First-principles data

Q: What does DFT-r2SCAN give for Co1 Ni1 Sc3 Zn1 (I4/mmm)?
A: The E$_{form}$ is -0.38 eV per atom.

Q: What does DFT-PBEsol give for Ba2 S3 (Cmc2$_1$)?
A: The calculated energy gap is 1.64 eV.

Q: What does DFT-r2SCAN give for O2 Pb1 V1 (R$\bar{3}$m) (under uniaxial strain of +2% in the [11$\bar{2}$0] direction) (remark: doubtful: the cells may be in different spin or electronic states, so their differences needn't come from the stated change)?
A: The average DOS within approximately ±0.2 eV of the Fermi level is 0.467 states/eV per atom, the Fermi velocity averaged over the Fermi surface is 3.706 10⁵ m/s, the spin polarization P close to the Fermi level is 84.09 %, the ΔE vs. the undeformed cell is -3.697 meV per atom and the uniaxial normal stress (compression negative) is 0.775 GPa.

Task: estimate the MACE-MPA-0 (machine-learned potential) result for Al9 Ta2 W1 (Fmmm).
Answer: E$_{form}$ -0.28 eV per atom

Task: estimate the Stillinger-Weber (force field) result for Zn2SSe (I-42d) (-0.5% biaxial strain in the (110) plane) (remark: without LO-TO splitting).
Answer: highest-frequency Γ mode without LO–TO splitting 447 1/cm

Q: What does PET-OMat-S (machine-learned potential) give for Br6 Cs2 Mn1 Sr1 (P$\bar{3}$m1) (remark: without LO-TO splitting)?
A: The highest-frequency Γ mode without LO–TO splitting is 185 1/cm.

Task: estimate the DFT-PBEsol result for Ca2AsI (R-3m).
Answer: elastic constant C$_{33}$ 51.84 GPa, elastic constant C$_{44}$ 19.37 GPa, VRH Poisson's ratio 0.242, speed of sound (longitudinal, polycrystalline) 3.978 km s⁻¹, speed of sound (shear waves, polycrystal) 2.321 km s⁻¹ and Debye temperature (elastic) 247.2 K

Task: estimate the DFT (LDA) result for Ca2PtSe (R-3m).
Answer: calculated minimum direct band gap 0.962 eV

Task: estimate the rVV10 result for Bi1 S4 Se2 Y3 (Pm).
Answer: conduction-band effective mass 0.67 m0

Task: estimate the PET-MAD-S 1.6 (machine-learned potential) result for I1 In1 O6 Ra1 (P312).
Answer: cell volume per atom 16.7 A^3/atom

Q: What does r2SCAN+D4+SOC give for In4BSb5 (Imm2)?
A: The E$_{form}$ is -0.01 eV per atom.

Task: estimate the vdW-DF3-opt2 result for Li3SbSe2S2 (Fmm2) (remark: doubtful).
Answer: conduction-band effective mass 0.69 m0